According to transition-state theory on r2SCAN+rVV10 (no better than guessing on published processes), the initial uptake of (1-ethyl-1,4-cyclohexadiene)(ethylbenzene)ruthenium with no inhibitor on bare Ru(0001) surface relative to the AlN(0001) surface with NH2 on three quarters of its outermost Al atoms and NH3 on the remainder (precursor pressure at the surface 10 Pa) (remark: this method missed its lab check on sticking probabilities; first steps on ideal surfaces, not a film's selectivity; this approach missed its lab check on selectivity; uptake on AlN is rough; uptake on Ru(0001) may be too high) has a log10 of the relative uptake rate on Ru(0001) versus AlN at 150 °C of 23.4, a log10 of the relative uptake rate on Ru(0001) versus AlN at 250 °C of 20.4 and a log10 of the relative uptake rate on Ru(0001) versus AlN at 350 °C of 18.4.